| crystal | case | theory | remark | result |
|---|---|---|---|---|
| amorphous gallium-zinc oxide (1:2 Ga:Zn) | nearest metal to an H on metal at interstitial H (charge -1) | LAK on r2SCAN geometries | such values missed their lab check; a learned potential made the glass; some sites include a lasting rearrangement of the glass; most sites probably have a lower form | absolute ⁶⁷Zn C_Q (mean of 22 sites where that metal is Zn) 21.5 MHz; ⁶⁷Zn C_Q magnitude (min of 22 Zn sites) 10.6 MHz; ⁶⁷Zn C_Q magnitude (max of 22 Zn sites) 36.5 MHz; 1σ dispersion in the magnitude of C_Q (e²qQ/h) for ⁶⁷Zn over 22 zinc sites 6.8 MHz; mean magnitude of the nuclear quadrupole coupling constant C_Q of ⁶⁷Zn over the 19 sites bonded to 3 O and 1 H 21.6 MHz; mean magnitude of the nuclear quadrupole coupling constant C_Q of ⁶⁷Zn over the 3 sites bonded to 4 O and 1 H 20.8 MHz |
| amorphous indium-zinc oxide (1:1 In:Zn) | nearest metal to an H on metal at an O vacancy holding one H (charge -1; with two electrons trapped on metals) | r²SCAN | such values missed their lab check; a learned potential made the glass; most sites may ionize in a larger cell; some sites aren't minima in HSE06; most sites are probably less stable than at charge +1 | absolute ⁶⁷Zn C_Q (mean of 12 sites where that metal is Zn) 22.5 MHz; ⁶⁷Zn C_Q magnitude (min of 12 Zn sites) 8.2 MHz; ⁶⁷Zn C_Q magnitude (max of 12 Zn sites) 54.7 MHz; 1σ dispersion in the magnitude of C_Q (e²qQ/h) for ⁶⁷Zn over 12 zinc sites 13.3 MHz |
| a-In–Ga–Zn–O with cation ratio In:Ga:Zn = 1:1:2 | metal with a share of the trapped electrons at an O vacancy holding one H (charge -1; with two electrons trapped on metals) | LAK on r2SCAN geometries | such values missed their lab check; a learned potential made the glass; most sites may ionize in a larger cell; some sites include a lasting rearrangement of the glass; most sites are probably less stable than at charge +1 | absolute ⁶⁷Zn C_Q (mean of 14 sites where that metal is Zn) 23.5 MHz; ⁶⁷Zn C_Q magnitude (min of 14 Zn sites) 12.4 MHz; ⁶⁷Zn C_Q magnitude (max of 14 Zn sites) 43.3 MHz; 1σ dispersion in the magnitude of C_Q (e²qQ/h) for ⁶⁷Zn over 14 zinc sites 9.1 MHz |
| non-crystalline InGaZnO<sub>4</sub> | metal atom (of those within 4 Å) whose 1s level changes most at interstitial H (charge +1) | HSE06 on r2SCAN geometries | such values missed their lab check; a learned potential made the glass; some sites aren't minima in HSE06; some sites include a lasting rearrangement of the glass | absolute ⁶⁷Zn C_Q (mean of 27 sites where that metal is Zn) 24.6 MHz; ⁶⁷Zn C_Q magnitude (min of 27 Zn sites) 8.7 MHz; ⁶⁷Zn C_Q magnitude (max of 27 Zn sites) 52.6 MHz; 1σ dispersion in the magnitude of C_Q (e²qQ/h) for ⁶⁷Zn over 27 zinc sites 9.8 MHz; mean magnitude of the nuclear quadrupole coupling constant C_Q of ⁶⁷Zn over the 9 sites bonded to 5 O 16.2 MHz |
| amorphous In-Ga-Zn oxide (In:Ga:Zn = 1:1:4) | metal atom (of those within 4 Å) whose 1s level changes most at interstitial H (charge +1) | HSE06 on r2SCAN geometries | such values missed their lab check; a learned potential made the glass; some sites include a lasting rearrangement of the glass | absolute ⁶⁷Zn C_Q (mean of 14 sites where that metal is Zn) 25.0 MHz; ⁶⁷Zn C_Q magnitude (min of 14 Zn sites) 7.3 MHz; ⁶⁷Zn C_Q magnitude (max of 14 Zn sites) 57.3 MHz; 1σ dispersion in the magnitude of C_Q (e²qQ/h) for ⁶⁷Zn over 14 zinc sites 14.2 MHz; absolute ⁷¹Ga C_Q (mean of 4 sites where that metal is Ga) 15.4 MHz; lowest gallium-71 quadrupolar coupling magnitude C_Q across 4 sites where the atom is gallium 8.0 MHz |
| a-In–Ga–Zn–O with cation ratio In:Ga:Zn = 5:1:3 | nearest metal to an H on metal at interstitial H (charge -1) | LAK on r2SCAN geometries | such values missed their lab check; a learned potential made the glass; some sites include a lasting rearrangement of the glass; most sites probably have a lower form | absolute ⁶⁷Zn C_Q (mean of 11 sites where that metal is Zn) 18.5 MHz; ⁶⁷Zn C_Q magnitude (min of 11 Zn sites) 8.5 MHz; ⁶⁷Zn C_Q magnitude (max of 11 Zn sites) 33.2 MHz; 1σ dispersion in the magnitude of C_Q (e²qQ/h) for ⁶⁷Zn over 11 zinc sites 6.9 MHz; mean magnitude of the nuclear quadrupole coupling constant C_Q of ⁶⁷Zn over the 4 sites bonded to 3 O and 1 H 16.4 MHz; mean magnitude of the nuclear quadrupole coupling constant C_Q of ⁶⁷Zn over the 7 sites bonded to 4 O and 1 H 19.7 MHz |